First-principles data

compound & space group & system & functional & remark & result \\
\hline
OH-terminated anatase TiO$_{2}$(001) (4.7 terminal OH nm⁻²) & - & - & r2SCAN ΔSCF on r2SCAN+rVV10 geometries & the real surface's full reconstruction is left out & O 1s binding energy (interior line, about 5 Å deep, referenced to the vacuum level, calibrated to one measured line) 535.65 eV \\
the gas-phase dissociative electron attachment e⁻ + C3F3 → CF2 + C2F⁻ & - & parent molecule: trifluoropropargyl radical & PBE0-D3(BJ)//ωB97X-D3(BJ) & not checked against measurements & thermochemical threshold at 0 K 1.40 eV \\
Ru(0001), with a full layer of H in fcc hollows & - & O atom (in H2O2; bonded to H and O; donating an H bond to O) of reacted O3 (split into H2O2 (with H2 from the slab, on Ru) and O (on Ru)), coverage 0.99 per nm² & RPBE ΔSCF on r2SCAN+rVV10 geometries & not checked against measurements; other products may be lower & core-level O 1s binding-energy shift (relative to O bonded to 2 O in gaseous O3, after adding the adsorbate-free surface's work function) -10.51 eV \\
amorphous phase of In-Ga-Zn-O with 3:1:1 cation stoichiometry & - & O atom (bonded to 4 In; 2.99 Å from the defect) (the lower in coupling of 2 such) at interstitial H (charge -1; as H on metal; nearest metals In at 2.0 Å, In at 2.0 Å, In at 2.8 Å, In at 2.9 Å and In at 3.0 Å) & LAK on r2SCAN geometries & such values missed their lab check; a learned potential made the glass; usually not the lowest form at this charge; includes a lasting rearrangement of the glass & ¹⁷O quadrupole coupling C_Q (eQV_zz/h) 0.92 MHz \\
amorphous HfO$_{2}$ with 6.7 OH per 100 Å² of surface & - & reaction O-H* + Hf(MeCp)2Me(OMe) → O-Hf(MeCp)2Me* + MeOH (Hf(MeCp)2Me(OMe) = methoxo(methyl)bis(methylcyclopentadienyl)hafnium) at a full inhibitor layer of (dimethylamino)trimethylsilane (bound by SiMe3(NMe2) + H* → SiC3H9* + C2H7N; 2.5 per nm²), in-plane cell area 1.19 nm² & r2SCAN+rVV10 & a surface atom is drawn up, over an unknown barrier; an unconfirmed saddle; one patch of a glass that a learned potential made & Bader atomic charge of the H atom taking part in the reaction, at the transition state 0.63 e; Bader atomic charge of the Hf atom taking part in the reaction, at the transition state 2.30 e \\
amorphous phase of In-Ga-Zn-O with 2:3:1 cation stoichiometry & - & Ga atom (bonded to 4 O; 2.92 Å from the defect) at an O vacancy (charge 0; the missing O was bonded to 2 In and 1 Ga; nearest metals In at 2.2 Å, In at 2.3 Å, Ga at 2.9 Å, In at 3.0 Å and Zn at 3.4 Å) & r2SCAN meta-GGA & such values missed their lab check; a learned potential made the glass; it may ionize in a larger cell & ⁷¹Ga quadrupole coupling constant (C_Q) -21.4 MHz; η$_{Q}$ 0.66 \\
diffusion of the Co vacancy along the coincidence interface of B20 CoSi(001) with bcc Ta(110) & - & 6:15 lattice match, 1° rotation, strains of 2.7% and -3.2% in Ta & r2SCAN meta-GGA & this method missed its lab check; an idealized interface; the host has moments that may be an artifact; not relaxed in its magnetic state; the saddle's electronic state is unsure; the interface was relaxed in a higher electronic state & lowest activation energy for migration along the boundary minus that in the bulk -0.40 eV; migration barrier in the easiest direction minus the bulk's, plus the segregation energy -1.21 eV \\
IrB & Cmcm & - & rev-vdW-DF2 & not checked against measurements & harmonic formation enthalpy at 298 K -0.207 eV atom⁻¹ \\
CN⁺ + CH$_{2}$F + 2e⁻ fragmentation channel of gas-phase CH$_{2}$FCN under electron impact & - & parent molecule: fluoroacetonitrile & CCSD(T)//ωB97X-D3(BJ) & - & thermochemical threshold at 0 K 18.91 eV \\
reaction of Si(OH)$_{3}$(OGa(OH)$_{2}$(H$_{2}$O)) with H$_{2}$O in water to yield Si(OH)$_{4}$ and Ga(OH)$_{3}$(H$_{2}$O) & - & solutes in molecular (undissociated) form, 1 M in pure water, implicit solvation only & DLPNO-CCSD(T)/CBS//B3LYP-D4 plus ωB97M-V/SMD solvation & checked against only a few measurements & reaction free energy at 25 °C 10.4 kJ/mol \\
diamond cubic Si & - & platinum–hydrogen defect pair ($\mathrm{Pt_{Si}}$–$\mathrm{H_{i}}$), total spin moment of 0 μB in the +1 charge state and 1 μB in the 0 charge state & HSE06 hybrid DFT & other motions may carry the capture; such barriers missed their lab check, and real ones can be far lower & nonradiative hole capture barrier in the Marcus approximation, charge state 0 before capture 0.04 eV \\
alpha-quartz SiO$_{2}$ & P3$_{2}$21, no. 154 & vacancy on the oxygen sublattice, charge -1, spin 1/2, about C1 symmetry, nucleus: O with 2 Si at 1.58 to 1.70 Å, 1.7 Å from the atom with the most spin & r2SCAN on HSE06 geometries & a lower, rearranged state exists; in a test radical the isotropic part was over 25% off the all-electron value & ¹⁷O A$_{iso}$ -115 MHz; anisotropic ¹⁷O hyperfine coupling constant b (A∥ = a + 2b) -9.81 MHz \\